boron nitride, boron recoil atom, hexagonal BN structure, bonded to 3 N, 192-atom cell at 0 K, at r2SCAN+rVV10's lattice, kicked along [1 -0.49 -0.51 -0.02], 31° from pointing at a bonded neighbour, on a line that passes 0.1 Å from the B atom 2.5 Å ahead, one trajectory after a recoil of 67.5 eV by r2SCAN molecular dynamics → E$_{kin}$ of the PKA at 22.55 fs 1.00 eV, E$_{kin}$ of the PKA at 33.96 fs 0.35 eV, E$_{kin}$ of the PKA at 50.72 fs 1.31 eV, E$_{kin}$ of the PKA at 76.82 fs 0.93 eV, E$_{kin}$ of the PKA at 115.81 fs 0.72 eV, E$_{kin}$ of the PKA at 171.32 fs 0.27 eV